Calculated properties

Tl3InU2Se6 in C2/m by r2SCAN+rVV10 => electron occupation of the 6s subshell per thallium atom 1.9, E_F-referenced center of mass of the occupied Tl 6s partial DOS -5.52 eV, electron occupation of the 6p subshell per thallium atom 0.9, electron occupation of the 5s subshell per indium atom 1.2, E_F-referenced center of mass of the occupied In 5s partial DOS -5.38 eV, electron occupation of the 5p subshell per indium atom 1.4
Ni4PdPt3 in P4mm by r2SCAN meta-GGA => electron occupation of the 3d subshell per nickel atom 8.7, E_F-referenced center of mass of the occupied Ni 3d partial DOS -2.08 eV, electron occupation of the 4d subshell per palladium atom 9.3, E_F-referenced center of mass of the occupied Pd 4d partial DOS -2.95 eV, electron occupation of the 5d subshell per platinum atom 9.0, E_F-referenced center of mass of the occupied Pt 5d partial DOS -3.60 eV
Al₇AuCa₂ in No. 99 by r2SCAN meta-GGA => electron occupation of the 5d subshell per gold atom 9.6, E_F-referenced center of mass of the occupied Au 5d partial DOS -5.70 eV, electron occupation of the 3p subshell per aluminum atom 2.4, E_F-referenced center of mass of the occupied Al 3p partial DOS -3.27 eV
Th₂Rb₇P₆Se₂₁ in No. 2 by r2SCAN+rVV10 => electron occupation of the 4p subshell per rubidium atom 6.0, band center ε_4p − E_VBM of occupied Rb states -10.46 eV, electron occupation of the 6d subshell per thorium atom 2.3, electron occupation of the 5f subshell per thorium atom 0.6, band center ε_5f − E_VBM of occupied Th states -1.42 eV, electron occupation of the 3p subshell per phosphorus atom 3.0
Ga₆YLa in No. 187 by r2SCAN meta-GGA => electron occupation of the 4s subshell per gallium atom 1.1, E_F-referenced center of mass of the occupied Ga 4s partial DOS -5.99 eV, electron occupation of the 4p subshell per gallium atom 2.0, E_F-referenced center of mass of the occupied Ga 4p partial DOS -3.31 eV
Ag₃PdLa₃ in No. 44 by r2SCAN meta-GGA => electron occupation of the 5d subshell per lanthanum atom 2.2, E_F-referenced center of mass of the occupied La 5d partial DOS -1.81 eV, electron occupation of the 4f subshell per lanthanum atom 0.1, E_F-referenced center of mass of the occupied La 4f partial DOS -1.95 eV, electron occupation of the 4d subshell per palladium atom 9.3, E_F-referenced center of mass of the occupied Pd 4d partial DOS -3.16 eV
VSrAsO₆ in No. 163 by r2SCAN meta-GGA => electron occupation of the 3d subshell per vanadium atom 2.8, band center ε_3d − E_VBM of occupied V states -3.05 eV, electron occupation of the 4s subshell per arsenic atom 0.6, band center ε_4s − E_VBM of occupied As states -8.40 eV, electron occupation of the 4p subshell per arsenic atom 1.1, band center ε_4p − E_VBM of occupied As states -4.91 eV
Ga₄RhNi₂Sr in No. 166 by r2SCAN meta-GGA => electron occupation of the 3d subshell per nickel atom 8.9, E_F-referenced center of mass of the occupied Ni 3d partial DOS -1.92 eV, electron occupation of the 4d subshell per rhodium atom 8.4, E_F-referenced center of mass of the occupied Rh 4d partial DOS -3.04 eV, electron occupation of the 4s subshell per gallium atom 1.2, E_F-referenced center of mass of the occupied Ga 4s partial DOS -6.65 eV
Al₄Ir₂La₃ in No. 12 by r2SCAN meta-GGA => electron occupation of the 3p subshell per aluminum atom 2.0, E_F-referenced center of mass of the occupied Al 3p partial DOS -2.45 eV
Na5SnP3 in P21/c by r2SCAN meta-GGA => electron occupation of the 5s subshell per tin atom 1.2, band center ε_5s − E_VBM of occupied Sn states -7.85 eV, electron occupation of the 5p subshell per tin atom 2.4, electron occupation of the 3p subshell per phosphorus atom 4.4, band center ε_3p − E_VBM of occupied P states -1.37 eV
C₂H₄N₄S in No. 14 by r2SCAN+rVV10 => electron occupation of the 3p subshell per sulfur atom 3.7, band center ε_3p − E_VBM of occupied S states -3.87 eV
CoMn₂Hf₃ in No. 47 by r2SCAN meta-GGA => electron occupation of the 5d subshell per hafnium atom 3.2, E_F-referenced center of mass of the occupied Hf 5d partial DOS -2.26 eV, electron occupation of the 3d subshell per manganese atom 5.9, E_F-referenced center of mass of the occupied Mn 3d partial DOS -1.83 eV, electron occupation of the 3d subshell per cobalt atom 7.8, E_F-referenced center of mass of the occupied Co 3d partial DOS -2.33 eV
UO₁₀H₂S₂ in No. 14 by r2SCAN meta-GGA => electron occupation of the 3p subshell per sulfur atom 1.3, band center ε_3p − E_VBM of occupied S states -6.33 eV, electron occupation of the 2p subshell per oxygen atom 4.7, band center ε_2p − E_VBM of occupied O states -2.77 eV
CuK₂Rb₃As₂ in No. 166 by r2SCAN+rVV10 => electron occupation of the 4s subshell per arsenic atom 1.8, band center ε_4s − E_VBM of occupied As states -9.24 eV, electron occupation of the 4p subshell per arsenic atom 4.7, band center ε_4p − E_VBM of occupied As states -1.02 eV
Al₂Hf₆N in No. 225 by r2SCAN meta-GGA => electron occupation of the 5d subshell per hafnium atom 3.0, E_F-referenced center of mass of the occupied Hf 5d partial DOS -1.84 eV, electron occupation of the 3p subshell per aluminum atom 2.4, E_F-referenced center of mass of the occupied Al 3p partial DOS -2.43 eV, electron occupation of the 2p subshell per nitrogen atom 4.1, E_F-referenced center of mass of the occupied N 2p partial DOS -5.11 eV
HfZrNbAu in P4mm by r2SCAN meta-GGA => electron occupation of the 5d subshell per hafnium atom 3.0, E_F-referenced center of mass of the occupied Hf 5d partial DOS -1.87 eV, electron occupation of the 4d subshell per zirconium atom 3.1, E_F-referenced center of mass of the occupied Zr 4d partial DOS -1.69 eV, electron occupation of the 4d subshell per niobium atom 4.4, E_F-referenced center of mass of the occupied Nb 4d partial DOS -1.35 eV
Bi₂Mn₂Ba₂O in No. 194 by r2SCAN+rVV10 => electron occupation of the 6p subshell per bismuth atom 4.6, band center ε_6p − E_VBM of occupied Bi states -1.50 eV, electron occupation of the 2p subshell per oxygen atom 5.2, band center ε_2p − E_VBM of occupied O states -4.04 eV
RhZr₆Te₂ in No. 189 by r2SCAN meta-GGA => electron occupation of the 4d subshell per zirconium atom 3.2, E_F-referenced center of mass of the occupied Zr 4d partial DOS -1.92 eV, electron occupation of the 4d subshell per rhodium atom 8.2, E_F-referenced center of mass of the occupied Rh 4d partial DOS -3.30 eV, electron occupation of the 5s subshell per tellurium atom 1.6, E_F-referenced center of mass of the occupied Te 5s partial DOS -13.17 eV
Ga₁₆Pt₃La₄ in No. 123 by r2SCAN meta-GGA => electron occupation of the 5d subshell per lanthanum atom 2.4, E_F-referenced center of mass of the occupied La 5d partial DOS -3.00 eV, electron occupation of the 4f subshell per lanthanum atom 0.2, E_F-referenced center of mass of the occupied La 4f partial DOS -1.59 eV, electron occupation of the 5d subshell per platinum atom 8.9, E_F-referenced center of mass of the occupied Pt 5d partial DOS -4.22 eV
CuHfB in No. 63 by r2SCAN meta-GGA => electron occupation of the 5d subshell per hafnium atom 3.1, E_F-referenced center of mass of the occupied Hf 5d partial DOS -2.96 eV, electron occupation of the 3d subshell per copper atom 9.7, E_F-referenced center of mass of the occupied Cu 3d partial DOS -3.40 eV, electron occupation of the 2p subshell per boron atom 2.6, E_F-referenced center of mass of the occupied B 2p partial DOS -3.99 eV
NiMn₂₂C₆ in No. 225 by r2SCAN meta-GGA => electron occupation of the 3d subshell per manganese atom 5.7, E_F-referenced center of mass of the occupied Mn 3d partial DOS -2.90 eV, electron occupation of the 3d subshell per nickel atom 8.9, E_F-referenced center of mass of the occupied Ni 3d partial DOS -2.05 eV, electron occupation of the 2p subshell per carbon atom 3.6, E_F-referenced center of mass of the occupied C 2p partial DOS -5.27 eV
AlH₇B₂P₂O₁₃ in No. 15 by r2SCAN meta-GGA => electron occupation of the 3p subshell per aluminum atom 0.7, band center ε_3p − E_VBM of occupied Al states -4.97 eV, electron occupation of the 1s subshell per hydrogen atom 0.4, band center ε_1s − E_VBM of occupied H states -6.65 eV, electron occupation of the 2p subshell per boron atom 1.1, band center ε_2p − E_VBM of occupied B states -6.24 eV
NpInTl₂Br₈ in No. 10 by r2SCAN+U => electron occupation of the 6d subshell per neptunium atom 1.6, electron occupation of the 5f subshell per neptunium atom 4.2, band center ε_5f − E_VBM of occupied Np states -0.43 eV, electron occupation of the 4p subshell per bromine atom 5.3, band center ε_4p − E_VBM of occupied Br states -2.28 eV
PaCeK₂Se₄ in No. 10 by r2SCAN+rVV10 => electron occupation of the 3p subshell per potassium atom 6.0, E_F-referenced center of mass of the occupied K 3p partial DOS -15.37 eV, electron occupation of the 5d subshell per cerium atom 1.8, electron occupation of the 4f subshell per cerium atom 1.3, E_F-referenced center of mass of the occupied Ce 4f partial DOS -0.90 eV, electron occupation of the 6d subshell per protactinium atom 2.3